Computed values

| formula | space group | system | functional | remark | isotropic ²⁹Si hyperfine coupling a [MHz] | axial ²⁹Si hyperfine coupling b (A∥ = a + 2b) [MHz] |
|---|---|---|---|---|---|---|
| diamond cubic Si | Fd-3m | interstitial F next to interstitial O, charge 0, spin 1/2, about Cs symmetry, nucleus: Si with 4 Si at 2.34 to 2.36 Å, 5.39 Å from the atom with the most spin, mean of 2 alike | DD-PBE0 on HSE06 geometries | this charge is never the stable one; the isotropic part lacks core polarization | -51.7 | -2.94 |
| 4H-carborundum | - | O_C-V_C complex, 4H polytype, charge +1, spin 1/2, on the hexagonal site of C and the quasi-cubic site of C, about Cs symmetry, nucleus: Si with 2 C at 2.02 to 2.03 Å and 3 Si at 2.35 to 2.63 Å, 2.62 Å from the atom with the most spin | r²SCAN on HSE06 geometries | the isotropic part lacks core polarization | 87.2 | -8.76 |
| beta-trisilicon tetranitride | - | Pt_i center, charge +1, spin 1/2, about Ci symmetry, nucleus: Si with 4 N at 1.71 to 1.77 Å, 2.82 Å from the atom with the most spin, mean of 2 alike | DFT-HSE06 | the isotropic part lacks core polarization | 1.30 | -0.55 |
| sinoite (disilicon dinitride oxide) | - | P_Si-H_i complex, charge -1, spin 1/2, about C1 symmetry, nucleus: Si with 3 N at 1.64 to 1.75 Å and 1 O at 1.65 Å, 4.1 Å from the atom with the most spin | DFT-HSE06 | this charge is never the stable one; the isotropic part lacks core polarization | -8.22 | -1.15 |
| alpha-quartz silicon(IV) oxide | No. 154 | H_i-H_i complex, charge -1, spin 1/2, about C2 symmetry, nucleus: Si with 2 H at 1.63 Å and 4 O at 1.68 to 1.73 Å, 1.63 Å from the atom with the most spin | DD-PBE0 on HSE06 geometries | this charge is never the stable one; the isotropic part lacks core polarization | 71.2 | -12.7 |